| compound | case | theory | remark | ΔE_elec of reaction [eV] | reaction Gibbs energy at 200 °C with all gaseous species at partial pressures of 1 bar [eV] | reaction Gibbs energy at 300 °C with all gaseous species at partial pressures of 1 bar [eV] | reaction Gibbs energy at 400 °C with all gaseous species at partial pressures of 1 bar [eV] |
|---|---|---|---|---|---|---|---|
| reaction MoO2(acac)2(g) + 2 Si2H6(g) → Mo(s) + 2 CH3CCC(CH3)O(g) + 4 SiO(g) + 7 H2(g) | acac: acetylacetonate | optB88-vdW//rev-vdW-DF2 | this method missed its lab check, putting depositions too far uphill | 9.69 | 2.15 | 0.74 | -0.67 |
| reaction Ru(EtCp)2(g) + 28 H2O(g) → Ru(s) + 14 CO2(g) + 37 H2(g) | - | rev-vdW-DF2 | this method missed its lab check, putting depositions too far uphill | 13.64 | -4.14 | -6.48 | -8.92 |
| the reaction Rh(hfac)(CO)2(g) + Zn(C2H5)2(g) → Rh(s) + Zn(C2H5)(hfac)(g) + 1/2 C2H4(g) + 1/2 C2H6(g) + 2 CO(g) | hfac: hexafluoroacetylacetonate | RPBE//rev-vdW-DF2 | this method missed its lab check, putting depositions too far uphill | 0.61 | -0.87 | -1.15 | -1.43 |
| reaction 5 Ni(tmeda)Cl2(g) + 3 AlI3(g) → Ni5Al3(s) + 4 tmeda(g) + 2 C2H2(g) + 2 HCN(g) + 9/2 I2(g) + 10 HCl(g) | tmeda: tetramethylethylenediamine | rev-vdW-DF2 | this method missed its lab check, putting depositions too far uphill | 16.59 | 4.09 | 1.89 | -0.32 |
| the reaction 3 Rh(acac)(CO)2(g) + 4 SiH3N(CH3)2(g) → Rh3Si4(s) + 4 CH3NCH2(g) + 3 CH3CCH(g) + 3 CH2CO(g) + 6 CO(g) + 13/2 H2(g) + 3 H2O(g) | acac: acetylacetonate | r2SCAN+rVV10//rev-vdW-DF2 | this method missed its lab check, putting depositions too far uphill | 14.95 | 0.70 | -1.91 | -4.52 |
| reaction Ir(cod)Cp(g) + 35/4 CH3OH(g) → Ir(s) + 35/4 CO(g) + 13 CH4(g) | cod: 1,5-cyclooctadiene | RPBE//rev-vdW-DF2 | this method missed its lab check, putting depositions too far uphill | -3.66 | -13.20 | -14.90 | -16.60 |
| the reaction Ni(CO)4(g) + 4 SiH3Cl(g) → NiSi2(s) + 2 SiCl2(g) + 4 CO(g) + 6 H2(g) | - | r2SCAN+rVV10//rev-vdW-DF2 | this method missed its lab check, putting depositions too far uphill | 4.86 | 0.27 | -0.59 | -1.45 |
| the reaction RhH(PF3)4(g) + Al(CH3)3(g) → RhAl(s) + 4 PF3(g) + C2H6(g) + CH4(g) | - | optB88-vdW//rev-vdW-DF2 | this method missed its lab check, putting depositions too far uphill | -1.42 | -4.01 | -4.52 | -5.02 |